First-principles data

tetragonal TiPbO3
functional: rev-vdW-DF2
mass density: 7.75 g/cc
decomposition energy (negative if stable): -42 meV/atom
experiment: density = 7.82 g/cm³ (macedonite, tetragonal perovskite)